Calculated properties

Formula & Symmetry & Case & Method & Remark & Result \\
\hline
pentatitanium trisilicide & P6$_{3}$/mcm & B bound to the Si vacancy, B next to 9 Ti & DFT (r2SCAN) & - & vibrational energy ħω of B in the fixed host (lowest of three modes) 42 meV; vibrational energy ħω of B in the fixed host (middle of three modes) 46 meV; vibrational energy ħω of B in the fixed host (highest of three modes) 52 meV \\
wurtzite gallium mononitride & P6$_{3}$mc & Mo at an interstitial site, charge +1, spin 1/2, about C3v symmetry, nucleus: N with 4 Ga at 1.93 to 2.07 Å and 1 Mo at 2.36 Å, 2.36 Å from the atom with the most spin, mean of 3 alike & r²SCAN on HSE06 geometries & in a test radical the isotropic part was over 25% off the all-electron value & isotropic ¹⁴N hyperfine coupling a -3.95 MHz; axial ¹⁴N hyperfine coupling b (A∥ = a + 2b) 0.59 MHz \\
Cu & Fm-3m & Al-W pair (Al on Cu's site and W on Cu's site), 108-site supercell, 2.66 Å apart, on lattice sites 2.53 Å apart, sharing 4 host neighbours & DFT (r2SCAN) & - & shortest W-Cu distance 2.55 Å; displacement of W off the lattice site 0.05 Å \\
Ir(CH$_{2}$CHCH$_{2}$)$_{2}$(ads) → Ir(CH$_{2}$CHCH$_{2}$)(ads) + CH$_{2}$CHCH$_{2}$(ads) on Ir(100) & - & - & optB88-vdW//rev-vdW-DF2 & this method puts whole depositions too far uphill & reaction energy (each species adsorbed separately) -0.24 eV \\
alpha-Al2O3 & R-3c & Y on Al's site next to a vacancy of O, net spin 0 μB at charge +2 and 1 μB at charge +1, in a metastable form at charge +2 & DFT (r2SCAN) & such values missed their lab check & emission width at 0 K (electron capture at charge +2) 0.72 eV; emission width at 0 K (hole capture at charge +1) 0.72 eV \\
InGaZnO$_{4}$:Lu (R3m) at a doping concentration of 7.7×10²⁰ cm⁻³ (6.25% of In replaced) & - & crystal with Ga and Zn in separate layers, periodic array of neutral dopants, at the undoped r2SCAN lattice, site symmetry 3m & DFT (r2SCAN) & not checked against measurements & mean nearest-neighbor distance of Lu 2.215 Å; shortest nearest-neighbor distance of Lu 2.202 Å; longest nearest-neighbor distance of Lu 2.228 Å; displacement of Lu from the lattice site 0.13 Å; mean nearest-neighbor distance of the replaced atom in the undoped host 2.188 Å \\
gas-phase reaction MoH2Cp2 + Si(CH3)(OSiH3)3 → MoH2(CH3)Cp + Si(OSiH3)3(cyclo[CHCHCHCHCH]) & - & second reactant: a molecular model of a methyl; surface modeled: a low-k organosilicate & ωB97X-D3(BJ) & - & Mo-C distance (reacting bond in the first reactant) 2.22 Å; Mo-C Mayer bond order (reacting bond in the first reactant) 2.41; Hirshfeld charge on the Mo in the first reactant 0.35 e; Si-C distance (reacting bond in the second reactant) 1.84 Å; Si-C Mayer bond order (reacting bond in the second reactant) 1.22; Hirshfeld charge on the Si at the reaction site in the second reactant 0.57 e \\
clean Co(0001) & - & surface Co atom (bonded to 9 Co, and to O and C of the adsorbate; 0.1 Å above the adsorbate-free surface's top heavy atom; one of 3 alike) beside intact adsorbed W(CO)6, coverage 1.19 per nm² & PBEsol ΔSCF on r²SCAN+rVV10 geometries & its lab check passed, but had no case like this; its calibration, in a metal, may not carry over; at best metastable, as a reacted form is lower; about the mean of a spin-split line & core-level Co 2p3/2 binding energy (from the Fermi level, calibrated to one measured line) 778.16 eV \\
Os & P63/mmc & Mn migration by the vacancy mechanism, on Os's site, paired with a vacancy of Os & DFT (r2SCAN) & - & Bader charge of Mn (at the transition state) 0.73 e; magnetic moment of Mn (at the transition state) 2.65 μB; relaxation volume (at the transition state) -2.9 Å³; shortest Mn-Os distance (at the transition state) 2.42 Å \\
normal spinel magnesium aluminium oxide & - & Ag incorporated on the Mg sublattice & DD-RSH-CAM & a further charge may be stable; this method missed its lab check & highest stable charge 2 e; lowest stable charge -1 e \\
amorphous In-Ga mixed oxide with a molar In-to-Ga ratio of 2:1 & - & In atom (bonded to 5 O and 1 H; to 5 O without the defect; 1.88 Å from the defect) at interstitial H (charge -1; as H on metal; nearest metals Ga at 1.8 Å, In at 1.9 Å, Ga at 2.5 Å, Ga at 2.9 Å and Ga at 3.1 Å) & DFT (r2SCAN) & not checked against measurements; a learned potential made the glass; usually not the lowest form at this charge; without the cell's charged background, about 0.2 eV higher per unit of positive charge; with the core hole its sign may differ & initial-state In 1s binding-energy shift (relative to its element's mean in the defect-free film) 0.25 eV; initial-state In 1s binding-energy shift (relative to the same atom without the defect) -0.33 eV \\
extra H atom placed interstitially in amorphous In-Ga-Sn-Zn oxide with In:Ga:Sn:Zn = 2:1:1:2 & - & mean over O sites bonded to 3 In + 1 Zn & DFT (r2SCAN) & a learned potential made the glass; not checked against measurements & energy relative to the average O site (charge +1) 0.00 eV \\